Sb substituting for Si at the (211) twin boundary in C11b WSi2, substituting on the most compressed Si site, one solute atom per 0.85 nm²; r2SCAN (remark: not checked against measurements); bulk-to-segregation-site energy difference for the solute, substitutional in bulk WSi2 as reference (negative = exothermic segregation) 0.67 eV